AlN(0001) with a 3:4 ratio of adsorbed F to top-layer Al, Cl atom (bonded to Si) of intact adsorbed SiCl4, adsorbate coverage of 1.00 per nm²; r²SCAN ΔSCF on r²SCAN+rVV10 geometries (remark: not checked against measurements; the slab has an unscreened polarization field; at best metastable, as a reacted form is lower; a bond of the surface opens); Cl 2p3/2 binding energy shift relative to Cl bonded to Si in gas-phase SiCl4 0.25 eV; initial-state component of the Cl 2p3/2 binding energy shift with respect to Cl bound to Si in gaseous SiCl4 1.28 eV; final-state effect on the Cl 2p3/2 core-electron binding energy shift from Cl bonded to Si in gaseous SiCl4 -1.03 eV
clean Cu(111) surface, Cl atom (in ClO2W; bonded to W) of reacted WO2Cl2 (split into ClO2W (on Cu) and Cl (on Cu)), adsorbate coverage of 1.14 per nm²; RPBE ΔSCF on r²SCAN+rVV10 geometries (remark: not checked against measurements; other products may be lower); ΔBE(Cl 2p3/2) vs. Cl bonded to W in WO2Cl2(g) (adsorbate-free surface work function Φ added) -3.12 eV
clean β-Si3N4(0001) surface, Cl atom (bonded to Ta; Cl-Ta 2.30 Å) of intact adsorbed TaCl5, adsorbate coverage of 0.67 per nm²; r²SCAN ΔSCF on r²SCAN+rVV10 geometries (remark: not checked against measurements; the surface is metastable, as it has a lower form; partly dissociated, with a bond stretched by over 18%; less sure, as electrons probably drifted into a level that the hole pulls down); core-level Cl 2p3/2 binding-energy shift relative to Cl bonded to Ta in gaseous TaCl5, a mean over 5 such atoms -0.91 eV; ΔEFS(Cl 2p3/2) relative to the mean over 5 Cl atoms bonded to Ta in gaseous TaCl5 -1.45 eV
clean bixbyite In2O3(111) surface, Cl atom (in Cl4Ta; bonded to Ta; one of 2 alike) of reacted TaCl5 (split into Cl4Ta (on In and O) and Cl (on In)), adsorbate coverage of 0.56 per nm²; HSE06 ΔSCF on r²SCAN+rVV10 geometries (remark: not checked against measurements; other products may be lower); core-level Cl 2p3/2 binding-energy shift relative to Cl bonded to Ta in gaseous TaCl5, a mean over 5 such atoms -2.16 eV
bare 4H-SiC(11-20), Cl atom (in C2H6ClSi; bonded to Si, and to Si of the surface) of reacted SiMe3Cl (split into C2H6ClSi (on C and Si) and CH3 (on Si)), adsorbate coverage of 0.93 per nm²; HSE06 ΔSCF on r²SCAN+rVV10 geometries (remark: not checked against measurements; other products may be lower); Cl 2p3/2 binding energy shift relative to Cl bonded to Si in gas-phase trimethylchlorosilane 0.53 eV
bare TiN (100) substrate, Cl atom (in Cl4Ta; bonded to Ta, and to Ti of the surface; one of 4 alike) of the adsorbed product of the step TaCl5 → TaCl4* + Cl*, adsorbate coverage of 0.86 per nm²; PBEsol ΔSCF on r²SCAN+rVV10 geometries (remark: not checked against measurements; the product may have lower forms); ΔEB(Cl 2p3/2) + Φ(adsorbate-free surface), relative to the average over 5 Cl bonded to Ta in gaseous TaCl5 -3.60 eV
pristine (10-10)-oriented slab of wurtzite-phase ZnO, Cl atom (in Cl3Si; bonded to Si, and to Zn of the surface; Cl-Si 2.17 Å, Cl-surface Zn 2.42 Å) of the adsorbed product of the step Si2Cl6 → SiCl3* + SiCl3* (SiCl3 = trichlorosilyl), adsorbate coverage of 0.75 per nm²; PBEsol ΔSCF on r²SCAN+rVV10 geometries (remark: not checked against measurements; the product may have lower forms); Cl 2p3/2 binding energy shift relative to Cl bonded to Si in gas-phase Si2Cl6 -1.61 eV
dried amorphous SiO2, with strained, exposed Si and 1.4 free OH per nm², Cl atom (in Cl5Ta; bonded to Ta; Cl-Ta 2.26 Å) of reacted TaCl5 (inserted into a surface Si-O bond), coverage 0.69 per nm²; HSE06 ΔSCF on r²SCAN+rVV10 geometries (remark: not checked against measurements; one small patch, and a learned potential made the glass; the surface is metastable, as it has a lower form; other products may be lower); core-level Cl 2p3/2 binding-energy shift relative to Cl bonded to Ta in gaseous TaCl5, a mean over 5 such atoms -0.67 eV
clean Al(111) surface, Cl atom (bonded to Ta; Cl-Ta 2.37 Å) of intact adsorbed TaCl5, adsorbate coverage of 0.91 per nm²; PBEsol ΔSCF on r²SCAN+rVV10 geometries (remark: not checked against measurements; a charge-transfer final state, so the main line may lie higher); ΔEB(Cl 2p3/2) + Φ(adsorbate-free surface), relative to the average over 5 Cl bonded to Ta in gaseous TaCl5 -4.31 eV
hydroxylated monoclinic HfO2(-111) surface (2.3 terminal OH/nm², 2.3 bridging OH/nm²), Cl atom (in CH3Cl2Si; bonded to Si, and to Hf of the surface) of reacted SiMeCl3 (split into CH3Cl2Si (on Hf and O) and Cl (on Hf)), adsorbate coverage of 0.76 per nm²; r²SCAN ΔSCF on r²SCAN+rVV10 geometries (remark: not checked against measurements; other products may be lower); core-level Cl 2p3/2 binding-energy shift (relative to Cl bonded to Si in gaseous SiMeCl3) -1.14 eV; initial-state part of the Cl 2p3/2 shift (relative to Cl bonded to Si in gaseous SiMeCl3) 0.19 eV; final-state (screening) part of the Cl 2p3/2 shift (relative to Cl bonded to Si in gaseous SiMeCl3) -1.33 eV
hydroxylated monoclinic ZrO2(-111), with 4.5 bridging OH per nm², Cl atom (in Cl4Ta; bonded to Ta, and to Zr of the surface; accepting an H bond from O; Cl-Ta 2.47 Å, Cl-surface Zr 2.68 Å) of the adsorbed product of the step O-H* + TaCl5 → O-TaCl4* + HCl, coverage 0.75 per nm²; HSE06 ΔSCF on r²SCAN+rVV10 geometries (remark: not checked against measurements; the product may have lower forms); core-level Cl 2p3/2 binding-energy shift relative to Cl bonded to Ta in gaseous TaCl5, a mean over 5 such atoms -2.27 eV
bare Ta(110), Cl atom (in Cl4W; bonded to W, and to 3 Ta of the surface; one of 4 alike) of the adsorbed product of the step WCl5 → WCl4* + Cl*, coverage 0.81 per nm²; r²SCAN ΔSCF on r²SCAN+rVV10 geometries (remark: not checked against measurements; the product may have lower forms); ΔBE(Cl 2p3/2) vs. Cl bonded to H in HCl(g) (adsorbate-free surface work function Φ added) -2.28 eV; Cl 2p3/2 BE shift, initial-state part (adsorbate-free surface WF added, reference: Cl bonded to H in gas-phase HCl) 2.11 eV; electronic relaxation part of the work-function-corrected chlorine 2p3/2 XPS shift vs. Cl attached to H in HCl vapour (Φ of the adsorbate-free surface added) -4.39 eV
bare Si0.5Ge0.5(100), with buckled dimers (p(2×2)), Cl atom (bonded to Si of the surface) of reacted BCl3 (split into BCl2 (on Ge) and Cl (on Si)), coverage 0.82 per nm²; PBEsol ΔSCF on r²SCAN+rVV10 geometries (remark: not checked against measurements; one random arrangement of the alloy; other products may be lower); Cl 2p3/2 binding energy shift relative to Cl bonded to B in gas-phase BCl3 -3.05 eV
bare amorphous Al2O3, Cl atom (bonded to Al of the surface) of reacted ZrCl4 (split into Cl3Zr (on Al and O) and Cl (on Al)), coverage 0.90 per nm²; r²SCAN ΔSCF on r²SCAN+rVV10 geometries (remark: not checked against measurements; one small patch, and a learned potential made the glass; other products may be lower); Cl 2p3/2 binding energy shift relative to Cl bonded to Zr in gas-phase ZrCl4 -1.76 eV; initial-state component of the Cl 2p3/2 binding energy shift with respect to Cl bound to Zr in gaseous ZrCl4 -1.08 eV; final-state effect on the Cl 2p3/2 core-electron binding energy shift from Cl bonded to Zr in gaseous ZrCl4 -0.68 eV
hydroxylated h-La2O3(0001) with 10.0 OH nm⁻², Cl atom (in AlCl; bonded to Al) of the adsorbed product of the step O-H* + O-AlMeCl* → (O)2AlCl* + CH4 (earlier: AlMe2Cl monomer binds at O-H and loses Me as CH4), adsorbate coverage of 0.83 per nm²; HSE06 ΔSCF on r²SCAN+rVV10 geometries (remark: not checked against measurements; one of several forms of this termination; the surface is metastable, as it has a lower form; the product may have lower forms; a little less sure, as it converged slowly); Cl 2p3/2 core-electron binding-energy shift relative to molecular dimethylaluminium chloride in the gas phase, Cl bound to Al -2.77 eV
clean W(110) surface, Cl atom (bonded to Al, and to W of the surface; one of 2 alike) of intact adsorbed AlCl3, adsorbate coverage of 0.88 per nm²; r²SCAN ΔSCF on r²SCAN+rVV10 geometries (remark: not checked against measurements; at best metastable, as a reacted form is lower); ΔBE(Cl 2p3/2) vs. Cl bonded to Al in AlCl3(g) (adsorbate-free surface work function Φ added) -2.53 eV; Cl 2p3/2 BE shift, initial-state part (adsorbate-free surface WF added, reference: Cl bonded to Al in gas-phase AlCl3) 0.51 eV; electronic relaxation part of the work-function-corrected chlorine 2p3/2 XPS shift vs. Cl attached to Al in AlCl3 vapour (Φ of the adsorbate-free surface added) -3.04 eV
bare Pd(111), Cl atom (bonded to 3 Pd of the surface) of the adsorbed product of the step MoCl5 → MoCl4* + Cl*, coverage 0.95 per nm²; PBEsol ΔSCF on r²SCAN+rVV10 geometries (remark: not checked against measurements; may be in another magnetic state; the product may have lower forms); ΔBE(Cl 2p3/2) vs. Cl bonded to H in HCl(g) (adsorbate-free surface work function Φ added) -3.89 eV
bare TiSi2 (001) substrate (C54 phase), Cl atom (bonded to Si, and to Ti of the surface; one of 2 alike) of intact adsorbed SiCl2, adsorbate coverage of 0.64 per nm²; PBEsol ΔSCF on r²SCAN+rVV10 geometries (remark: not checked against measurements; the thin slab distorts; the surface is metastable, as it has a lower form; at best metastable, as a reacted form is lower); ΔBE(Cl 2p3/2) vs. Cl bonded to Si in SiCl2(g) (adsorbate-free surface work function Φ added) -2.78 eV
bare InAs (110) substrate, Cl atom (in ClMoO2; bonded to Mo) of the adsorbed product of the step MoO2Cl2 → MoO2Cl* + Cl*, adsorbate coverage of 0.64 per nm²; r²SCAN ΔSCF on r²SCAN+rVV10 geometries (remark: not checked against measurements; the product may have lower forms; less sure, as electrons probably drifted into a level that the hole pulls down); Cl 2p3/2 binding energy shift relative to Cl bonded to Mo in gas-phase MoO2Cl2 -2.40 eV; final-state effect on the Cl 2p3/2 core-electron binding energy shift from Cl bonded to Mo in gaseous MoO2Cl2 -2.16 eV
(2×1)-reconstructed Si(100) surface with each dimer atom capped by one Cl, Cl atom (in Cl2S, which has no bond to the surface; bonded to S; one of 2 alike) of reacted SOCl2 (split into Cl2S (with no bond to the surface) and O (on Si)), adsorbate coverage of 0.85 per nm²; HSE06 ΔSCF on r²SCAN+rVV10 geometries (remark: not checked against measurements; other products may be lower; less sure, as electrons probably drifted into a level that the hole pulls down); Cl 2p3/2 binding energy shift relative to Cl bonded to S in gas-phase SOCl2 -1.08 eV
θ-TaN(0001), with a full layer of NH in the places of the next N, Cl atom (in ClMoO2; bonded to Mo; accepting 2 H bonds from N) of the adsorbed product of the step N-H* + MoO2Cl2 → N-MoO2Cl* + HCl, coverage 1.12 per nm²; r²SCAN ΔSCF on r²SCAN+rVV10 geometries (remark: not checked against measurements; an idealized termination; the program warned about the relaxation's electronic state; the slab is probably too thin, so it may be 0.4 eV off; the product may have lower forms); ΔBE(Cl 2p3/2) vs. Cl bonded to Mo in MoO2Cl2(g) (adsorbate-free surface work function Φ added) -4.53 eV; Cl 2p3/2 BE shift, initial-state part (adsorbate-free surface WF added, reference: Cl bonded to Mo in gas-phase MoO2Cl2) -2.56 eV; electronic relaxation part of the work-function-corrected chlorine 2p3/2 XPS shift vs. Cl attached to Mo in MoO2Cl2 vapour (Φ of the adsorbate-free surface added) -1.97 eV
pristine CoSi2(111) terminated by a complete Si–Co–Si triple layer, Cl atom (bonded to Ta; Cl-Ta 2.28 Å; one of 2 alike) of intact adsorbed TaCl5, adsorbate coverage of 0.91 per nm²; PBEsol ΔSCF on r²SCAN+rVV10 geometries (remark: not checked against measurements; at best metastable, as a reacted form is lower); ΔEB(Cl 2p3/2) + Φ(adsorbate-free surface), relative to the average over 5 Cl bonded to Ta in gaseous TaCl5 -2.25 eV
p(2×2)-O/Ir(111) (0.25 ML, fcc hollow), Cl atom (bonded to In) of intact adsorbed InCl3, adsorbate coverage of 0.98 per nm²; r²SCAN ΔSCF on r²SCAN+rVV10 geometries (remark: not checked against measurements; partly dissociated, with a bond stretched by over 18%); ΔBE(Cl 2p3/2) vs. Cl bonded to In in InCl3(g) (adsorbate-free surface work function Φ added) -2.48 eV; Cl 2p3/2 BE shift, initial-state part (adsorbate-free surface WF added, reference: Cl bonded to In in gas-phase InCl3) -0.53 eV; electronic relaxation part of the work-function-corrected chlorine 2p3/2 XPS shift vs. Cl attached to In in InCl3 vapour (Φ of the adsorbate-free surface added) -1.95 eV
clean Ru(0001) surface, Cl atom (bonded to Ta, and to Ru of the surface; one of 2 alike) of intact adsorbed TaCl5, adsorbate coverage of 0.99 per nm²; r²SCAN ΔSCF on r²SCAN+rVV10 geometries (remark: not checked against measurements); ΔEB(Cl 2p3/2) + Φ(adsorbate-free surface), relative to the average over 5 Cl bonded to Ta in gaseous TaCl5 -1.88 eV; initial-state part of the Cl 2p3/2 shift (relative to Cl bonded to Ta in gaseous TaCl5, a mean over 5 such atoms, after adding the adsorbate-free surface's work function) 0.62 eV; final-state (screening) part of the Cl 2p3/2 shift (relative to Cl bonded to Ta in gaseous TaCl5, a mean over 5 such atoms, after adding the adsorbate-free surface's work function) -2.50 eV